According to PBEsol + Landauer transport, O impurity at the hcp Ru (101̄2)[12̄10] symmetric tilt GB (solute in interstitial positions, 1.46 per nm² of boundary area) (remark: the same calculation in r2SCAN missed its lab check on pure metals' clean boundaries) has a solute contribution to the specific grain boundary resistance of 0.013 fΩ m², a resistance-area product of 0.556 fΩ m², a mean reflection coefficient for electrons of 49.1 % and a Landauer conductance per unit area of 0.8826 ×10¹⁵ S/m². At the r²SCAN + Landauer transport level, interstitial O at the asymmetric 61.9° grain boundary (1 -5 5)/(-7 -1 1) (Σ17) in bcc Mo (site ranked 2 of 60 from the most stable by a learned potential, 0.71 solute atoms per nm²) (remark: this method missed its lab check on pure metals' clean boundaries) shows a solute contribution to the specific grain boundary resistance of 0.052 fΩ m², a resistance-area product of 1.00 fΩ m², a mean electron reflection probability for incidence from the (1 5̄ 5) grain of 53.4 %, a mean electron reflection probability for incidence from the (7̄ 1̄ 1) grain of 56.0 % and a Landauer conductance per unit area of 0.5447 ×10¹⁵ S/m². According to r²SCAN + Landauer transport, aluminum impurity at the Σ5 (210)[001] symmetric tilt boundary in fcc copper (substituted for Cu, areal solute concentration 7.0 atoms/nm²) (remark: this method missed its lab check on pure metals' clean boundaries; may not be converged) has a solute contribution to the specific grain boundary resistance of 0.064 fΩ m², a resistance-area product of 0.205 fΩ m², a mean reflection coefficient for electrons of 19.2 % and a Landauer conductance per unit area of 0.9348 ×10¹⁵ S/m². According to LAK + Landauer transport, Si at the symmetric Σ11 (113)[11̄0] tilt GB in face-centered cubic Rh (substituted for Rh, areal solute concentration 1.19 atoms/nm²) (remark: the same calculation in r2SCAN missed its lab check on pure metals' clean boundaries; may not be converged) has a solute contribution to the specific grain boundary resistance of 0.056 fΩ m², a resistance-area product of 0.242 fΩ m², a mean reflection coefficient for electrons of 36.5 % and a Landauer conductance per unit area of 1.510 ×10¹⁵ S/m².